According to transition-state theory on rev-vdW-DF2//r2SCAN+rVV10, the reaction SiH3CH3(g) → SiH3* + CH3* (dissociative adsorption) at the two atoms of the upper terrace's last dimer (bare Si and bare Si) on Si(001)-(2×1) with SB steps having rebonded edges and H passivation away from the reaction site (4.73 nm² cell) (remark: r2SCAN+rVV10 missed its lab check on barriers; a bare dimer is flat rather than buckled in some state) has a log10 of the rate constant in s⁻¹ from the adsorbed state at 800 °C of 6.8. According to transition-state theory on RPBE//r2SCAN+rVV10, the etch step (*O)Si(CH3)3 + HF(g) + H2O(g) → *OH + H2O(g) + SiF(CH3)3(g) (HF breaking the last Si-O back bond, with H2O as the proton's relay) on low-cristobalite SiO₂(101) carrying 4.9 single silanol (≡Si–OH) sites per nm² (1.63 nm² cell) (remark: r2SCAN+rVV10 missed its lab check on barriers) has a log10 of the rate constant in s⁻¹ for reaction from the adsorbed state at 25 °C of -15.6, a log10 of the rate constant in s⁻¹ for reaction from the adsorbed state at 250 °C of -3.8 and a log10 of the rate constant in s⁻¹ for reaction from the adsorbed state at 600 °C of 2.4. According to transition-state theory on ωB97M-V//r2SCAN+rVV10, the reaction O-H* + ZnEt2 → O-ZnEt* + C2H6 (first ligand exchange) on β-Si₃N₄(0001) substrate with reactive-site densities of 6.0 OH/nm² and 6.0 NH/nm² (1.50 nm² cell) (remark: r2SCAN+rVV10 missed its lab check on barriers) has a log10 of the rate constant in s⁻¹ from the adsorbed state at 100 °C of 1.1, a log10 of the rate constant in s⁻¹ from the adsorbed state at 200 °C of 3.6, a log10 of the rate constant in s⁻¹ from the adsorbed state at 300 °C of 5.2 and a log10 of the rate constant in s⁻¹ from the adsorbed state at 400 °C of 6.4. At the transition-state theory on r2SCAN+rVV10 level, the etch step (*Ge)GeH3 + *Ge-H → *Ge + *Ge + GeH4(g) (GeH4 leaving, with a neighbour's H; once the site has reacted with 2 H2) on (2×1)-reconstructed Ge(100) surface with each dimer atom capped by a single H (1.28 nm² cell) (remark: this method missed its lab check on barriers) shows a log10 of the first-order rate constant (s⁻¹) for crossing the reaction barrier at 25 °C of -11.3, a log10 of the first-order rate constant (s⁻¹) for crossing the reaction barrier at 250 °C of -0.5 and a log10 of the first-order rate constant (s⁻¹) for crossing the reaction barrier at 600 °C of 5.3.